Crystal; Symmetry; Case; Method; Remark; Isotropic hyperfine parameter a(⁶⁹Ga) [MHz]; ⁶⁹Ga anisotropic hyperfine parameter b (A∥ = a + 2b) [MHz]
wurtzite gallium(III) nitride; -; Fe substitutional on Ga adjacent to a Mg substitutional on Ga (Fe_Ga–Mg_Ga), charge 0, spin 2, about Cs symmetry, nucleus: Ga with 4 N at 1.94 to 1.97 Å, 3.2 Å from the atom with the most spin, mean of 2 alike; HSE06; the isotropic part lacks core polarization; 11.1; 1.21
beta-gallium(III) oxide; -; Li substitutional on Ga adjacent to a Li interstitial defect (Li_Ga–Liᵢ), charge 0, spin 1/2, on the Ga site with 4 O at a mean 1.84 Å, about C1 symmetry, nucleus: Ga with 6 O at 1.93 to 2.06 Å, 2.0 Å from the atom with the most spin; HSE06; "a lower, rearranged state exists; the isotropic part lacks core polarization"; -62.9; 0.34
zinc-blende gallium(III) arsenide; F4̄3m; Ir substitutional on Ga (Ir_Ga), charge 0, spin 1, about Cs symmetry, nucleus: Ga with 4 As at 2.45 to 2.47 Å, 4.04 Å from the atom with the most spin, mean of 3 alike; HSE06; "the ground state is unsure; the isotropic part lacks core polarization"; 73.7; 3.41
zinc-blende gallium(III) phosphide; -; Mg substitutional on Ga adjacent to a P-site vacancy (Mg_Ga–V_P), charge -1, spin 1/2, about Cs symmetry, nucleus: Ga with 4 P at 2.35 to 2.36 Å, 3.95 Å from the atom with the most spin, mean of 2 alike; HSE06; the isotropic part lacks core polarization; 118; 6.18